DFT results

[DFT-HSE06] vacant O site near the junction of SiO2 with the (111) surface of Si, 2.5 Å deep in the a-SiO2 layer measured from interface 2, bonded to 2 Si (remark: one site in one model; a metastable level; a lower state of another sort isn't counted; this method missed its lab check): (+2/+1) charge transition level above the Si VBM = 0.77 eV, (+2/+1) charge transition level below the CBM of Si = 0.36 eV, +2/+1 trap level above the valence band edge of amorphous SiO2 = 4.38 eV, Ec − E(+2/+1), amorphous SiO2 = 3.09 eV